Computed values

gaseous tris(dimethylamido)aluminium dimer ([Al(NMe2)3]2), N atom (bonded to 2 C and 2 Al; one of 2 alike), isolated gas-phase molecule | r²SCAN ΔSCF on r²SCAN+rVV10 geometries (remark: its lab check passed, but lacked some of these elements) | N 1s XPS binding energy on the vacuum scale with single-line experimental calibration: 404.23 eV | E<sub>B</sub>(N 1s) − E<sub>B</sub>(N 1s of N bonded to 3 H in gas-phase NH<sub>3</sub>): -1.29 eV | N 1s CLS in the initial-state approximation, relative to N bonded to 3 H in an isolated NH<sub>3</sub> molecule: 0.73 eV | final-state relaxation contribution to the N 1s chemical shift from nitrogen bonded to 3 hydrogen atoms in the free NH<sub>3</sub> molecule: -2.02 eV
α-cristobalite SiO2(101) with 4.9 single silanols per nm², N atom (in C12H34HfN4; bonded to 2 C and Hf; one of 2 alike) of reacted Hf(NEtMe)4 (turned into C12H34HfN4 (with H2 from the slab, on O)), coverage 0.61 per nm² | r²SCAN ΔSCF on r²SCAN+rVV10 geometries (remark: its lab check passed, but had no case like this; other products may be lower) | N 1s core-level binding energy (CLBE, from the surface's pre-adsorption vacuum level, aligned to one measured peak): 403.81 eV
bare AlN(10-10), surface N atom (bonded to H and 3 Al; level with the adsorbate-free surface's top heavy atom) beside reacted H2O (split into OH (on Al) and H (on N)), coverage 1.08 per nm² | r²SCAN ΔSCF on r²SCAN+rVV10 geometries (remark: its lab check passed, but had no case like this; other products may be lower) | N 1s core-level binding energy (CLBE, from the surface's pre-adsorption vacuum level, aligned to one measured peak): 402.26 eV | N 1s binding energy shift relative to the substrate peak: 1.15 eV | initial-state contribution to the substrate-referenced nitrogen 1s binding-energy shift: 0.34 eV | core-hole screening contribution to the N 1s BE shift relative to the substrate signal: 0.81 eV
gaseous bis(bis(trimethylsilyl)amido)tin (Sn(hmds)2), N atom (bonded to 2 Si and Sn; one of 2 alike), isolated gas-phase molecule | PBEsol ΔSCF on r²SCAN+rVV10 geometries | N 1s XPS binding energy on the vacuum scale with single-line experimental calibration: 402.09 eV | E<sub>B</sub>(N 1s) − E<sub>B</sub>(N 1s of N bonded to 3 H in gas-phase NH<sub>3</sub>): -3.43 eV
β-Si<sub>3</sub>N<sub>4</sub>(0001) surface with 6.0 NH<sub>2</sub> and 6.0 NH groups per nm², N atom (in C4H14N3Zr; bonded to 2 H and Zr; accepting an H bond from N) of the adsorbed product of the step N-Zr(NMe2)3* + NH3 → N-Zr(NH2)(NMe2)2* + HNMe2 (earlier: Zr(NMe2)4 binds at N-H and loses NMe2 as HNMe2), coverage = 0.67/nm2 | HSE06 ΔSCF on r²SCAN+rVV10 geometries (remark: its lab check passed, but had no case like this; the product may have lower forms) | N 1s core-level binding energy (CLBE, from the surface's pre-adsorption vacuum level, aligned to one measured peak): 401.06 eV | N 1s binding energy shift relative to the substrate peak: 0.62 eV
gaseous bis(1-dimethylamino-2-methyl-2-propoxo)nickel (Ni(dmamp)2), N atom (bonded to 3 C and Ni; one of 2 alike), isolated gas-phase molecule | HSE06 ΔSCF on r²SCAN+rVV10 geometries (remark: its lab check passed, but lacked some of these elements) | N 1s XPS binding energy on the vacuum scale with single-line experimental calibration: 405.47 eV | E<sub>B</sub>(N 1s) − E<sub>B</sub>(N 1s of N bonded to 3 H in gas-phase NH<sub>3</sub>): -0.05 eV
bare α-Al2O3(0001), N atom (in C6H18N3Zr; bonded to 2 C and Zr, and to Al of the surface; one of 2 alike) of reacted ZrCp(NMe2)3 (split into C6H18N3Zr (on Al and O) and C5H5 (on Al)), coverage 0.73 per nm² | r²SCAN ΔSCF on r²SCAN+rVV10 geometries (remark: its lab check passed, but had no case like this; other products may be lower) | N 1s core-level binding energy (CLBE, from the surface's pre-adsorption vacuum level, aligned to one measured peak): 403.73 eV
pristine ruthenium (0001) substrate, N atom (bonded to 2 C and Al, and to Ru of the surface; one of 3 alike) of intact adsorbed Al(NMe2)3, coverage = 0.99/nm2 | r²SCAN ΔSCF on r²SCAN+rVV10 geometries (remark: its lab check passed, but had no case like this) | binding energy E<sub>b</sub> of the nitrogen 1s level with respect to the Fermi energy after calibration to one experimental line: 398.72 eV